Within RPBE, cubic CoIrMo₆ (Pm3̄) (+1.5% isotropic strain within the (111) plane) is found to have a density of states within about 0.2 eV of the Fermi energy of 1.236 states/eV per atom, a spin polarisation near the Fermi level of -11.02 % and a maximum atom-resolved spin moment of 1.286 μ_B.

rhombohedral Hf₃N₅Ti₂ (R3̄m) (uniaxial strain ε = -1% along [0001]) was studied in rev-vdW-DF2, where its density of states within about 0.2 eV of the Fermi energy equals 0.350 states/eV per atom.

tetragonal Ge₂LaPd₂ (I4/mmm) (-4.5% strain along [001], no Poisson relaxation) was studied in revTPSS, where its density of states within about 0.2 eV of the Fermi energy equals 0.475 states/eV per atom.

Within LAK, TlFeO3 (R-3c) (no spin) is found to have a density of states within about 0.2 eV of the Fermi energy of 1.129 states/eV per atom.